## InPdPt3 (Pnma)
r2SCAN results
ε″ (interband, 3 eV): 12
ε″ (interband, 5 eV): 5.4

## IrLa4Sn (C2/c)
r2SCAN results
ε″ (interband, 0.5 eV): 56
ε″ (interband, 0.75 eV): 47
ε″ (interband, 1 eV): 35
ε″ (interband, 1.25 eV): 28
ε″ (interband, 1.5 eV): 22
ε″ (interband, 2 eV): 21

## ordered LaGa1.5Al0.5 (Fmmm)
r2SCAN results
ε″ (interband, 0.5 eV): 9.8
ε″ (interband, 0.75 eV): 11
ε″ (interband, 1 eV): 13
ε″ (interband, 1.25 eV): 17
ε″ (interband, 1.5 eV): 28
ε″ (interband, 2 eV): 14

## Sr3Ni6Sb4As2 (Immm)
r2SCAN results
ε″ (interband, 3 eV): 8.3
ε″ (interband, 5 eV): 7.2

## Pt3V (Pm-3m)
r2SCAN results
ε″ (interband, 3 eV): 22
ε″ (interband, 5 eV): 6.6

## Zr6PdGe2 (P-62m)
r2SCAN results
ε″ (interband, 0.5 eV): 80
ε″ (interband, 0.75 eV): 41
ε″ (interband, 1 eV): 28
ε″ (interband, 1.25 eV): 29
ε″ (interband, 1.5 eV): 29
ε″ (interband, 2 eV): 20

## Hg (P6/mmm)
r2SCAN results
ε″ (interband, 0.5 eV): 0.47
ε″ (interband, 0.75 eV): 0.40
ε″ (interband, 1 eV): 10
ε″ (interband, 1.25 eV): 28
ε″ (interband, 1.5 eV): 23
ε″ (interband, 2 eV): 26

## Hf4Rh3Ru (P4/mmm)
r2SCAN results
ε″ (interband, 0.5 eV): 50
ε″ (interband, 0.75 eV): 28
ε″ (interband, 1 eV): 13
ε″ (interband, 1.25 eV): 11
ε″ (interband, 1.5 eV): 14
ε″ (interband, 2 eV): 9.9

## CuHf3Ru2 (P4/mmm)
r2SCAN results
ε″ (interband, 0.5 eV): 34
ε″ (interband, 0.75 eV): 24
ε″ (interband, 1 eV): 25
ε″ (interband, 1.25 eV): 26
ε″ (interband, 1.5 eV): 28
ε″ (interband, 2 eV): 19

## AlInOY4 (Cmcm)
r2SCAN results
ε″ (interband, 3 eV): 7.4
ε″ (interband, 5 eV): 6.3

## BaAlF6 (R-3m)
r2SCAN results
ε″ (interband, 0.5 eV): 7.8
ε″ (interband, 0.75 eV): 3.8
ε″ (interband, 1 eV): 2.6
ε″ (interband, 1.25 eV): 1.0
ε″ (interband, 1.5 eV): 0.40
ε″ (interband, 2 eV): 0.12

## Au8Rh (I4/mmm)
r2SCAN results
ε″ (interband, 3 eV): 9.2
ε″ (interband, 5 eV): 5.4